Computed values

Compound; Symmetry; Case; Theory; Work function [eV]
SrIrAl4Si2; P4/mmm; (102) surface; r2SCAN meta-GGA; 4.15
Hf3SiC2 (10-10); P6_3/mmc; -; r2SCAN meta-GGA; 3.36
ScRu2Sb (331); Fm-3m; -; r2SCAN meta-GGA; 3.78
Sc3Rh2Hg3; P-62m; (10-10) surface; r2SCAN meta-GGA; 3.95